At the DFT-LDA level, the (100) surface of Sc2Ni2In (space group P4/mbm) (10.6 Å film) (remark: doubtful: it includes the strain energy of another functional's geometry) shows a surface energy per unit area of 1.74 J/m^2.
According to r²SCAN, TiV2C2 (space group Immm) has an a-axis lattice constant of 2.997 angstrom, a lattice constant b of 4.008 angstrom, a lattice constant c of 9.201 angstrom, a ρ of 5.222 g/cm^3, a ⟨dNN⟩ of 2.034 angstrom and a minimum atomic pair distance r_min of 2.008 angstrom.
According to GGA-PBEsol, the (110) surface of RhPtPd2Ga2 (space group Pmc21) (3.6 Å thick film) has a DOS within ~0.2 eV of EF of 0.824 states/eV per atom.
At the HSE level, the (100) surface of Ta3Mo5 (space group I4/mmm) (6.7 Å thick film) (remark: doubtful: it includes the strain energy of another functional's geometry) shows a surface energy per unit area of 3.27 J/m^2.
At the r²SCAN+rVV10 level, the point defect Zn_V in zircon-type lutetium orthovanadate (space group I41/amd) (1/6 substitution) shows a total magnetization of the cell of 3 Bohr magnetons and a largest on-site spin moment of 0.565 Bohr magnetons.
At the DD-r²SCANH level, the point defect Nb_Hf in Hf3TiS8 (space group R-3m) (1/12 substitution) shows a calculated largest spacing between adjacent energy levels near the Fermi level of 0.576 eV, a total magnetization of the cell of 1 Bohr magnetons and a largest on-site spin moment of 0.349 Bohr magnetons.
At the vdW-DF-cx level, the (100) surface of Ir5Pt (space group Cmmm) (7.7 Å film) shows a calculated energy band gap of 0.00 eV.
According to MS0, SrCa2LaIr (space group P4/mmm) has a DOS within ~0.4 eV of EF of 0.693 states/eV per atom.
According to evGW@r²SCAN, Al2BP2As (space group P3m1) has a calculated largest spacing between adjacent energy levels near the Fermi level of 2.002 eV and a calculated gap between the highest occupied and lowest unoccupied levels of 2.002 eV.
According to r²SCAN, the (11-20) surface of Mg2HgZnS4 (space group P3m1) (6.0 Å thick film) has a calculated energy band gap of 2.61 eV.
At the PET-OMat-S (machine-learned potential) level, the point defect V_Fe^{0} in FePt3 (space group P63/mmc) (24-atom cell, Pt-rich growth conditions) shows an E_form of 0.71 eV.
According to HSE, RbKCdO2 (space group I4mm) has a cell volume per atom of 23.6 Å^3/atom.
According to PET-MAD-S 1.6+D3(BJ) (machine-learned potential), ScBiSb2S6 (space group Cm) has a ΔHf of -0.79 eV/atom.
At the HISS level, Pb7S5Se2 (space group P-1) shows a calculated energy band gap of 0.98 eV.
At the r²SCAN level, the (11-20) surface of KRhF6 (space group R-3m) (11.3 Å thick film) shows a surface energy per unit area of 0.11 J/m^2.
According to B3LYP, Ge substituting for P (site 2 of 2) in MgCu2P2O8 (space group P1) (1 in 8) has a total magnetization of the cell of 1 Bohr magnetons and a largest on-site spin moment of 0.770 Bohr magnetons.
According to HSE, the point defect Mn_Cd (site 5 of 5) in Cd8Se3Te5 (space group Cm) (1/16 substitution) has a ΔE_sub of -0.35 eV.
According to HSE, the point defect V_Ta^{0} (next to 4 Ta and 4 Ti) in TiTa3 (space group P4/mmm) (32-atom cell, Ti-rich growth conditions) (remark: doubtful: it includes the strain energy of another functional's geometry) has an E_form of 2.47 eV.
According to GGA-PBEsol, the (010) surface of In2HfSiO7 (space group Cm) (13.2 Å thick film) has a surface energy per unit area of 1.02 J/m^2.
According to OFR2, ZrPtPd2 (space group P4/mmm) (remark: doubtful: the average over energy may be far from the value at the Fermi level itself, and can even change the other way) has a DOS within ~0.4 eV of EF of 0.485 states/eV per atom.
At the SCAN+rVV10 level, the point defect O_i^{0} in La7Bi2SbN2 (space group I4/mmm) (cell size N_atoms = 24) shows a DOS within ~0.4 eV of EF of 0.634 states/eV per atom.
According to r²SCAN, the (10-10) surface of CaSnN2 (space group R-3m) (9.5 Å thick film) has a surface energy per unit area of 2.40 J/m^2.
According to r²SCAN, the point defect P_O in Ba2OTe (space group P4/nmm) (1/8 substitution) has a total magnetization of the cell of 1 Bohr magnetons and a largest on-site spin moment of 0.314 Bohr magnetons.
According to optB88-vdW, the point defect Te_Se in a sheet of Ta2BSe2 (1/14 substitution) has a DOS within ~0.4 eV of EF of 0.355 states/eV per atom.
According to PET-OMAD-S (machine-learned potential), the (110) surface of MoRh3Zn2 (space group P4/mmm) (6.0 Å thick film) has a surface energy per unit area of 2.20 J/m^2.
According to r²SCAN+D3(BJ), Ti3ZnN (space group R-3m) has a cell volume per atom of 13.4 Å^3/atom.
According to GGA-PBEsol, Mn3Co2Te6 (space group R-3) has a ΔHf of -0.10 eV/atom.
At the GGA-PBEsol level, the (100) surface of VMoTaO6 (space group P-421m) (7.1 Å film) shows a DOS within ~0.2 eV of EF of 0.295 states/eV per atom and a spin polarization near the Fermi level of 9.36 %.
According to PET-OMat-S (machine-learned potential), In8NAs7 (space group R3) has a polycrystalline shear modulus in the Voigt-Reuss-Hill approximation of 24.08 GPa, a modulus of elasticity (Hill average) of 62.23 GPa, an elastic stiffness coefficient c11 of 86.01 GPa, an elastic stiffness coefficient c12 of 37.65 GPa, an elastic stiffness coefficient c13 of 32.17 GPa and an elastic stiffness coefficient c33 of 75.17 GPa.
According to DFT-LDA, ScCo2NiC (space group P4/mmm) has a DOS within ~0.4 eV of EF of 0.682 states/eV per atom.
At the HSE level, the (11-20) surface of TaMo5 (space group P-3m1) (8.9 Å thick film) shows a calculated energy band gap of 0.00 eV.
At the rMS-RPBEl level, the (001) surface of YPd4Sb2 (space group P42/mnm) (10.8 Å thick film) shows a work function φ of 4.26 eV.